Crystal	Space group	Theory	Result
La3Au2Al7	R-3m	r²SCAN	Al 3p orbital occupancy per atom 2.2; Al 3p-band center vs. EF (occupied states) -3.07 eV
MoPt2	Cmcm	r²SCAN	Mo 4d orbital occupancy per atom 5.2; Mo 4d-band center vs. EF (occupied states) -3.30 eV; Pt 5d orbital occupancy per atom 8.8; Pt 5d-band center vs. EF (occupied states) -4.27 eV